Computed values

PBE+D3(BJ) run on triclinic Al3In3P5As (space group P1, #1) (remark: doubtful: it includes the strain energy of another functional's geometry) finished: formation energy referenced to the R3 phases of In6P5As and Al6P5As = 8.770 meV atom⁻¹